[CHGNet 0.3.0 (machine-learned potential)] CuOTeV (space group P4/nmm): volume = 17 A^3/atom
[PET-OMat-S (machine-learned potential)] AsGa₃NP (space group P3m1), -2.4% isotropic strain within the (11-20) plane: total energy per atom referenced to zero strain = 11.83 meV per atom, average of the two in-plane principal stresses (tension taken as positive) = -4.362 GPa
[GW (G₀W₀@LDA)] GaHSiSr (space group P3m1): calculated band-gap energy = 0.9 eV
[PBE] Hf3TiO8 (space group Pmmm): calculated band-gap energy = 2.4 eV
[r2SCAN+D3(BJ)] Mg2AsI (space group R3m) (remark: doubtful): harmonic mean of the directional hole effective masses = 0.411 m0
[optB88-vdW] alpha-SnO (space group P4/nmm): calculated direct band gap = 1.999 eV; vs measured: smallest direct gap 2.5 eV
[SevenNet-0+D3(BJ) (machine-learned potential)] Ga₂In₂SSe₃ (space group P3m1), uniaxially strained by -1% along [11-20] (remark: without LO-TO splitting): maximum zone-center phonon frequency (no LO-TO splitting) = 267 cm⁻¹
[PBE] BFe₃V₃ (space group Fd-3m): lattice parameter a = 10.90 Å